Task: estimate the r2SCAN+rVV10 result for the point defect Pd_{Ir} in Ca₂IrNiO₆ (space group C2/m, no. 12) (1 in 4) (remark: doubtful: it includes the strain energy of another functional's geometry).
Answer: substitution energy E_sub 2.28 eV

Task: estimate the HSE12s result for Sn substituting for In in Zr2Pd2Ag2InAl (space group P-4m2) (1 in 4).
Answer: density of states within about 0.4 eV of the Fermi energy 0.299 states/eV per atom

Task: estimate the DFT-r2SCAN result for Nb₈B₃C (space group C2/m, no. 12).
Answer: average distance from C to its 6 nearest neighbors 2.200 Å and average distance from B to its 6 nearest neighbors 2.252 Å

Q: What does optB88-vdW give for Al₄Se₃S₃ (space group Cm, no. 8)?
A: The effective mass of electrons is 0.57 m0.

Q: What does DFT-r2SCAN give for the point defect Ni_{Cu} in K₅CuSb₂ (space group R3̄m, no. 166) (1 in 4)?
A: The a-axis lattice constant is 5.936 Å, the lattice parameter c is 28.07 Å, the mean distance between the dopant and its 2 nearest neighbours is 2.455 Å and the ΔV/V (per-atom volumes) is -0.226 %.

Q: What does HISS give for BaIrRhP₂(100) (space group I4̄m2, no. 119) (7.8 Å film) (remark: doubtful: the cells may differ in a second way, such as a distortion that only some of them made, so their differences needn't come from the stated change)?
A: The WF is 3.94 eV.

Task: estimate the DFT-r2SCAN result for K₂Ag₂GeS₄ (space group Fddd, no. 70).
Answer: formation enthalpy -0.82 eV/atom

Q: What does PBEsol+DMFT give for D03 Fe₃Ga (space group Fm3̄m, no. 225)?
A: The largest long-lived d-shell local moment in the paramagnetic state is 2.352 μ_B and the maximum short-time (τ = 0) d-shell moment is 2.629 μ_B.

Task: estimate the DFT (LDA) result for Sc₂Sb₂Se₃S₃ (space group Pm, no. 6) (remark: doubtful: it includes the strain energy of another functional's geometry).
Answer: formation energy referenced to the P21/m phases of ScSbSe₃ and ScSbS₃ 9.191 meV/atom

Q: What does DFT-r2SCAN give for CuAg₃V₄O₁₂ (space group Immm, no. 71)?
A: The formation enthalpy is -1.76 eV/atom.

Q: What does DFT-HSE06 give for the point defect Cl_{S} (site 5 of 5) in Mg₂Cd₅S₅Se₂ (space group Cm, no. 8) (10% Cl)?
A: The calculated largest energy gap near the Fermi level is 1.940 eV and the calculated E_LUMO − E_HOMO is 0.000 eV.

Q: What does DFT-HSE06 give for the point defect Ge_{Au} in Nb₃Au₂ (space group I4/mmm, no. 139) (1 in 10)?
A: The substitution energy E_sub is 0.10 eV.

Q: What does DFT-r2SCAN give for the (11-20) surface of LaHg2 (space group P6/mmm) (7.5 Å film)?
A: The WF is 3.83 eV.

Q: What does DFT-HSE06 give for MgLaPdSi₂ (space group I4̄m2, no. 119)?
A: The calculated band gap Eg is 0.00 eV.

Q: What does EAM (force field) give for Ag₂Cu₇(110) (space group Immm, no. 71) (4.2 Å film)?
A: The surface formation energy is 1.14 J/m2.

Q: What does DFT-PBEsol give for La₂GaAl₅(010) (space group Amm2, no. 38) (13.2 Å film)?
A: The WF is 3.54 eV.

Task: estimate the DFT-r2SCAN result for the point defect Y_{Lu} in LuCo₃B₂ (space group P6/mmm, no. 191) (1 in 6).
Answer: density of states within about 0.4 eV of the Fermi energy 0.558 states/eV per atom

Q: What does DFT-r2SCAN give for the (001) surface of VSn (space group I4/mmm) (7.4 Å film) (remark: doubtful)?
A: The density of states within about 0.2 eV of the Fermi energy is 0.798 states/eV per atom.

Q: What does DFT-PBEsol give for the (100) surface of MgLaRhSi2 (space group I-4m2) (8.2 Å film)?
A: The surface formation energy is 1.47 J/m2.

Q: What does DFT-PBEsol give for Zr₃CoRh₂Cu₃Si₆ (space group F222, no. 22)?
A: The formation enthalpy is -0.76 eV/atom.

Q: What does r2SCAN+rVV10 give for NbPdSi (space group Pnma, no. 62)?
A: The density of states within about 0.4 eV of the Fermi energy is 0.527 states/eV per atom.

Q: What does DFT-r2SCAN give for a sheet of V3CrSe8 (space group R-3m) (2 layers)?
A: The WF is 5.57 eV.

Task: estimate the TM result for Mg₃Ir₂PtIn₃(101̄0) (space group P6̄2m, no. 189) (6.6 Å film) (remark: doubtful).
Answer: density of states within about 0.2 eV of the Fermi energy 0.537 states/eV per atom

Q: What does DFT-r2SCAN give for the point defect Ti_{Al} (site 6 of 6) in Al₃PAsSb (space group P1, no. 1) (1 in 24)?
A: The M_tot per cell is 1 μ_B and the largest on-site spin moment is 0.848 μ_B.

Task: estimate the SevenNet-0 (machine-learned potential) result for WMo₂Si₆(001) (space group Fmmm, no. 69) (13.6 Å film).
Answer: surface formation energy 1.17 J/m2

Q: What does HSE03+SOC give for BaZnSe₂(101) (space group P4₂/m, no. 84) (12.8 Å film)?
A: The calculated band gap Eg is 2.70 eV.

Task: estimate the DFT-HSE06 result for the point defect S_{Se} (next to 3 Be and 1 Mg) in MgBe₂Se₃ (space group Cc, no. 9) (4.17% S) (remark: doubtful: the cell may not be fully relaxed).
Answer: calculated largest energy gap near the Fermi level 3.527 eV and calculated E_LUMO − E_HOMO 3.527 eV

Task: estimate the r2SCAN+D3(BJ) result for AgHg₃SbO₆ (space group R3̄c, no. 167) (remark: doubtful: it includes the strain energy of another functional's geometry).
Answer: formation enthalpy -0.78 eV/atom

Q: What does DFT-r2SCAN give for the (11-20) surface of BaZnAl2 (space group R-3m) (6.5 Å film)?
A: The calculated band gap Eg is 0.00 eV.

Task: estimate the DFT-HSE06 result for Hf₆RuS (space group P1̄, no. 2) (remark: doubtful: it includes the strain energy of another functional's geometry).
Answer: formation enthalpy -0.48 eV/atom

Task: estimate the MEAM (force field) result for VPd(100) (space group P4/nmm, no. 129) (18.3 Å film).
Answer: surface formation energy 2.36 J/m2

Task: estimate the DFT-r2SCAN result for pyrochlore lutetium titanate.
Answer: median optical transition energy E_med 7.344 eV